Co [Fm-3m], spins alternating (001) planes
functional: PW91
net magnetic moment μ: 0.0 μ_B/atom
measured: Co (fcc, Fm-3m): saturation moment per atom = 1.7 μB (bulk phase value)

AgCu2In [F-43m], at 6 GPa
functional: DFT-r2SCAN
atomic volume: 15 Å3/atom

PtPb4 [P4/nbm], under biaxial strain of -1.5% in the (100) plane
functional: DFT-PBEsol
mean density of states in a window of roughly ±0.2 eV centred on EF: 0.483 states/eV per atom
energy relative to the unstrained structure: 2.781 meV/atom
mean biaxial stress (tension positive): -1.183 GPa

In2AlP2As [P3m1]
functional: DFT-PBEsol
a-axis length: 4.103 angstrom
unit cell dimension c: 10.09 angstrom
crystallographic density Dx: 4.441 g/cm^3
avg. NN distance rNN: 2.490 angstrom

ordered AlSe0.75S0.25 [P3m1], (0001) plane strained biaxially by +1.6%, remaining dimensions unchanged
functional: PBE+D3(BJ)
lowest optical phonon frequency at Γ (imaginary shown as negative): 22.85 cm^-1
relative permittivity εr (electronic contribution, averaged over directions): 6.435
static refractive index n(0) averaged over directions: 2.537

ordered Si0.5Ge0.5 [P-3m1]
functional: Tersoff (force field)
atomic volume: 21 Å3/atom

Ta3Mo5Si8 [Pmm2]
functional: DFT-PBE
computed band gap: 0.0 eV

TaWS3Se [P3m1]
functional: PBE+D3(BJ)
crystallographic density Dx: 8.002 g/cm^3
avg. NN distance rNN: 2.457 angstrom
a-axis length: 3.260 angstrom
unit cell dimension c: 12.18 angstrom
average W-site bond length (6 nearest neighbors): 2.478 angstrom

ordered Si0.5Ge0.25Sn0.25 [Pmm2], under biaxial strain of -1.6% in the (001) plane
functional: DFT-PBE
a-axis length: 4.030 angstrom
unit-cell parameter b: 4.056 angstrom
unit cell dimension c: 5.930 angstrom
crystallographic density Dx: 4.240 g/cm^3
avg. NN distance rNN: 2.456 angstrom
minimum first-shell distance around Ge: 2.442 angstrom

TiTaAlC [P-6m2]
functional: MACE-MPA-0 (machine-learned potential)
relative energy vs. the P-3m1 ordering with 0% heteroatomic pairs: -5.977 meV/atom

Co2ZrO4 [P4_1]
functional: PBE+U
maximum atom-resolved spin moment: 2.700 μ_B

HgZnTe2 [P-4m2], -2.25% uniaxial strain along [110], other dimensions held
functional: PET-OMat-S+D3(BJ) (machine-learned potential)
energy relative to the unstrained structure: 2.781 meV/atom
σ_uniaxial (tensile > 0): -1.289 GPa

LuOs3B2 [P6/mmm]
functional: DFT-PBE
mean density of states in a window of roughly ±0.2 eV centred on EF: 0.520 states/eV per atom

CdSnS2 [P-6m2]
functional: rev-vdW-DF2
a-axis length: 4.109 angstrom
unit cell dimension c: 16.92 angstrom
crystallographic density Dx: 3.965 g/cm^3
avg. NN distance rNN: 2.566 angstrom

Lu3Sc5S [P-62m]
functional: PET-OMat-S (machine-learned potential)
single-crystal elastic constant C44: 38.05 GPa
VRH Poisson's ratio: 0.265
longitudinal sound velocity vl (polycrystalline): 3.880 km s⁻¹
isotropic aggregate VS: 2.193 km s⁻¹
Debye temperature from elastic constants: 251.4 K

InGaAsSb [R3m]
functional: DFT-PBEsol
a-axis length: 4.308 angstrom
unit cell dimension c: 21.35 angstrom
crystallographic density Dx: 5.535 g/cm^3
avg. NN distance rNN: 2.609 angstrom
minimum first-shell distance around In: 2.629 angstrom
first-shell In bond distance (max.): 2.741 angstrom

Sc2Ge2Te5 [P-3m1], under biaxial strain of +2% in the (0001) plane
functional: rev-vdW-DF2
computed Eg^dir: 0.711 eV

CoCu5Sn6 [R-3]
functional: SevenNet-l3i5 (machine-learned potential)
shear modulus (VRH average): 18.63 GPa
polycrystalline Young's modulus (Hill): 51.84 GPa
single-crystal elastic constant C11: 95.46 GPa
single-crystal elastic constant C12: 79.95 GPa
single-crystal elastic constant C13: 60.53 GPa
single-crystal elastic constant C33: 122.2 GPa

ScInO3 [R-3]
functional: DFT-PBEsol
a-axis length: 5.457 angstrom
unit cell dimension c: 15.20 angstrom
crystallographic density Dx: 5.282 g/cm^3
avg. NN distance rNN: 2.069 angstrom
minimum first-shell distance around In: 2.181 angstrom
first-shell In bond distance (max.): 2.187 angstrom

Zr2HfO6 [I4/mmm]
functional: DFT-PBEsol
atomic volume: 11 Å3/atom

Cd3Hg2S3Se2 [R3m], -1.5% biaxial strain in the (0001) plane
functional: PET-MAD-S 1.6+D3(BJ) (machine-learned potential)
atomic volume: 26 Å3/atom

Ba3ZrTi2O9 [P-3m1]
functional: DFT-PBE
remark: doubtful: it includes the strain energy of another functional's geometry
ΔHf: -3.1 eV atom⁻¹

LuF3 [P-3m1], at 4 GPa
functional: GW (G₀W₀@PBE)
remark: doubtful
computed band gap: 7.2 eV

YAlN2 [I4_1/amd], constrained to the YScN2 lattice
functional: PET-OMat-S (machine-learned potential)
lowest optical phonon frequency at Γ (imaginary shown as negative): -273.8 cm^-1